DFT results

- Ni1 Sn1(11-20) surface (P63/mmc, hexagonal), film thickness 13.7 Å: DFT (r2SCAN) computed band-gap energy 0.0 eV
- MoCo3Al2 (P4/mmm), (110) surface, 9.7 Å film: rVV10 average DOS within approximately ±0.2 eV of the Fermi level 0.769 states/eV per atom
- Ni1 Pd1(001) surface (C2/m, monoclinic), film thickness 17.3 Å: DFT-PBEsol average DOS within approximately ±0.2 eV of the Fermi level 1.539 states/eV per atom, spin polarisation near the Fermi level -75.74 %, largest on-site spin moment 0.818 Bohr magnetons
- Co3CuAl3 (R3m): SevenNet-0 (machine-learned potential) B0 151 GPa